4H-SiC, Ca-on-Si substitution (Ca(Si)), 4H stacking, Q = 0 e, electron spin 1, quasi-cubic (k) Si position, symmetry ≈ Cs by PBEsol on HSE06 geometries -> total net spin on carbon atoms 1.73 electrons, total net spin on calcium atoms 0.14 electrons, total net spin on silicon atoms 0.13 electrons